DFT results

With DFT-PBEsol, we obtain for Rh_3/h-La2O3(0001) (bare) (minimum-energy configuration found, non-reacted with the surface) (remark: the same calculation in r2SCAN+rVV10 missed its lab check) a binding energy per atom against isolated adatoms (positive if bound) of 0.85 eV, an energy to detach one atom as an isolated adatom of 1.58 eV, an energy per atom relative to the bulk metal of 2.72 eV and a binding energy per atom against free atoms (positive if bound) of 3.95 eV. Calculations on the reaction Al(tfac)2* + F* + Htfac(g) → Al(tfac)3* + HF(g) (tfac = trifluoroacetylacetonate) at the added Al atom (originally bonded to 5 F) on α-AlF3(01-12) with a single AlF3 ad-unit (simulation cell with a 1.92 nm² cross-section parallel to the surface) with RPBE//r²SCAN+rVV10 (remark: not checked against measurements; a state may be metastable) yield a reaction energy of the ligand's uptake of 1.02 eV. Calculations on Sc at the Si position paired with F at the C position in 4H-SiC (minimum-energy configuration at every charge state) with DFT (r2SCAN) (remark: not checked against measurements) yield a transition level above valence band (+2/+1) of 1.01 eV, a pressure coefficient of the transition level's height above the valence band (+2/+1) of 1 meV/GPa and a pressure coefficient of the transition level's depth below the conduction band (+2/+1) of 1 meV/GPa. Calculations on reacted acetic acid (split into C2H3O2 (on Sn) and H (on O)) on clean rutile SnO2(110) (adsorbate coverage of 0.78 per nm²) with r²SCAN on r²SCAN+rVV10 geometries (remark: other products may be lower) yield a shift of the vacuum level by the adsorbate (relative to the adsorbate-free surface) of -0.94 eV. Calculations on W–O bond cleavage in WO2(OH)-OWO2OH (a cluster model of WO3) by HF2⁻ in aqueous solution (4 additional explicit waters, etchant concentration 1 mol/L, via initial coordination of the entering group to the metal) with PBE0-D3(BJ)/SMD//B3LYP-D4 (remark: this method missed its lab check; the change with temperature is unreliable; the metal has fewer neighbors than in many solids, so may react far more easily than its film; the metal may hold too few waters; ωB97M-V's barriers on metals are below measured ones; forms with a further bridge, which can be much lower, were left out) yield a log10 of the Eyring rate per bond in s⁻¹ (80 °C, 1 mol/L of etchant) of 6.3. With DFT (r2SCAN), we obtain for decohesion at a (111) layer of silver atoms substituting for copper in Cu [#225] (Ag coverage 2.01 atoms nm⁻² or 1 per 9 primitive 1×1 cells, no net cell charge, cleavage through a 2.06 Å interlayer gap, Ag on the relaxed free surface after separation) a Bader charge of Ag of -0.13 e, a shortest Ag-Cu distance of 2.589 Å and a height of Ag above the outermost host atom of 0.31 Å. Calculations on Mn at the Ga position in cubic GaP (charge 0, spin 2, about C3v symmetry, nucleus: P with 3 Ga at 2.34 to 2.35 Å and 1 Mn at 2.40 Å, 2.4 Å from the atom with the most spin, mean of 3 alike) with PBEsol on HSE06 geometries (remark: the isotropic part lacks core polarization; in a test radical the isotropic part was over 25% off the all-electron value) yield an isotropic ³¹P hyperfine coupling a of -0.76 MHz and an axial ³¹P hyperfine coupling b (A∥ = a + 2b) of -2.79 MHz. With DFT (r2SCAN), we obtain for interstitial H near the interface of amorphous ZrO2 on amorphous Al2O3 (1.6 Å into the amorphous ZrO2 from interface 2, bonded to 1 O at charge +1, bonded to 2 Zr at charge -1) (remark: one site in one model; the H stays a proton, with its electrons on the stack's own atoms; its depth differs with its charge; the same calculation in HSE06 missed its lab check) an effective correlation energy U (charge 0) of -2.53 eV. Calculations on the vapor-phase conversion of InF3 and SiH2Cl2 into InHF2 and SiHCl2F by exchange of ligands with ωB97X-D3(BJ) yield a In-F distance (reacting bond in the first reactant) of 1.92 Å, a In-F Mayer bond order (reacting bond in the first reactant) of 0.91, a Hirshfeld charge on the In in the first reactant of 0.99 e, a Si-H distance (reacting bond in the second reactant) of 1.47 Å, a Si-H Mayer bond order (reacting bond in the second reactant) of 0.94 and a Hirshfeld charge on the Si in the second reactant of 0.35 e. With rev-vdW-DF2, we obtain for the band of the O-H stretch of weakly hydrogen-bonded OH bonded to two Al (the lower in wavenumber of 2 such; one mode per cell) at the reacting site before the step O-SiMe3* + AlMe3 → O-AlMe2* + SiMe4 (earlier: SiMe3(NMe2) binds at O-H and loses NMe2 as HNMe2) on hydroxylated α-Al2O3(0001), with 15.3 bridging OH per nm² (1.4 nm² cell) a mean length of the stretching bonds of 0.968 Å. Calculations on the band of the rock of CH3 bonded to C (mixed with the rock of CH2 bonded to C and O; the 3rd highest in wavenumber of 3 such; one mode per cell) at the reacting site after the step O-H* + SiMe3(OEt) → O-SiMe2(OEt)* + CH4 on OH-terminated α-cristobalite SiO2(101) with 4.9 single Si-OH groups per nm² (cell covering 1.6 square nanometres) with DFT-PBEsol (remark: not checked against measurements; the product may have lower forms; rough, from few k-points) yield an infrared intensity (per cell, summed over both in-plane directions) of 13 km/mol. Calculations on an isolated Rh adatom on W(100) with transition-state theory on RPBE with r²SCAN+rVV10's prefactor (remark: the same calculation in r2SCAN+rVV10 missed its lab check on barriers) yield a rate per path of hopping in the second easiest direction (25 °C) of 0.00016 s⁻¹, a rate per path of hopping in the second easiest direction (100 °C) of 0.28 s⁻¹, a rate per path of hopping in the second easiest direction (250 °C) of 1300 s⁻¹ and a rate per path of hopping in the second easiest direction (400 °C) of 140000 s⁻¹.